Computed values

## aqueous reaction SiF3-N(SiH3)2 + F⁻ (Si–N cleavage, SiN_x cluster model), 1 further explicit water, etchant at 1 mol/L, associative path
ωB97M-V/SMD//B3LYP-D4 results
remark: this method missed its lab check; with so few waters the separated reactants lie too high, so the etchant seems too reactive
Gibbs energy of the fourth transition state relative to the separated reactants (Si-N breaks, 25 °C): -68.9 kJ/mol
Gibbs energy of the product complex relative to the separated reactants (25 °C): -92.2 kJ/mol

## Si–Si bond cleavage in the silicon cluster model SiH2(OH)-SiH3 by HF2⁻ in the presence of NH4⁺ in aqueous solution, 3 further explicit waters, etchant at 1 mol/L, its parts already together, associative path
ωB97M-V/SMD//B3LYP-D4 results
remark: this method missed its lab check; in ωB97M-V/SMD it lies below a neighboring minimum, so is no barrier from that side
Gibbs energy of the fourth transition state relative to the separated reactants (H transfer, 25 °C): 41.7 kJ/mol

## attack of H3PO4(aq) that breaks the Si–N bond of SiF3-NHSi(OH)3 (a cluster representing silicon nitride), 3 further explicit waters, etchant at 1 mol/L, associative path
ωB97M-V/SMD//B3LYP-D4 results
remark: this method missed its lab check
Gibbs energy of the fourth transition state relative to the separated reactants (H transfer, 25 °C): -19.8 kJ/mol
Gibbs energy of the fourth intermediate relative to the separated reactants (adduct, 25 °C): -20.3 kJ/mol
Gibbs energy of the fifth transition state relative to the separated reactants (Si-N breaks, 25 °C): 4.5 kJ/mol
Gibbs energy of the product complex relative to the separated reactants (25 °C): -40.8 kJ/mol

## aqueous cleavage, by acid hydrolysis with H3O⁺, of the Ge-O bond of GeF3-OSi(OH)3 in a cluster model of germanium silicate, 3 further explicit waters, etchant at 1 mol/L, associative path
ωB97M-V/C-PCM//B3LYP-D4 results
remark: this method missed its lab check
Gibbs energy of the fourth transition state relative to the separated reactants (Ge-O breaks and 2 H transfers, 25 °C): 34.3 kJ/mol
Gibbs energy of the product complex relative to the separated reactants (25 °C): 10.3 kJ/mol

## the aqueous cleavage of the Si-O bond of SiF3-OZr(OH)3 (a cluster model of a silicate of Zr) by water, 3 further explicit waters, in pure water, associative path
ωB97M-V/C-PCM//B3LYP-D4 results
remark: this method missed its lab check; in ωB97M-V/SMD it lies below a neighboring minimum, so is no barrier from that side; includes the metal's uptake of water; the metal may hold too few waters; forms with a further bridge, which can be much lower, were left out
Gibbs energy of the fourth transition state relative to the separated reactants (H transfer, 25 °C): -40.8 kJ/mol

## the aqueous cleavage of the Si-N bond of Si(NH2)F2-NHSiH3 (a cluster model of silicon nitride) by water (helped by NH3), 3 further explicit waters, etchant at 1 mol/L, associative path
LC-ωPBE-D3(BJ)/SMD//B3LYP-D4 results
remark: this method missed its lab check; in ωB97M-V/SMD it lies below a neighboring minimum, so is no barrier from that side
Gibbs energy of the fourth transition state relative to the separated reactants (H transfer, 25 °C): -8.9 kJ/mol
Gibbs energy of the fifth transition state relative to the separated reactants (H transfer, 25 °C): -14.2 kJ/mol

## the aqueous cleavage of the Ge-N bond of GeF3-NHGe(OH)3 (a cluster model of the oxidised surface of a nitride of Ge) by HF with H3O⁺, 3 further explicit waters, etchant at 1 mol/L, its parts already together, associative path
ωB97M-V/C-PCM//B3LYP-D4 results
remark: this method missed its lab check; no saddle was found, so a constrained structure stands in for it
Gibbs energy of the fourth transition state relative to the separated reactants (Ge-N breaks, 25 °C): -7.8 kJ/mol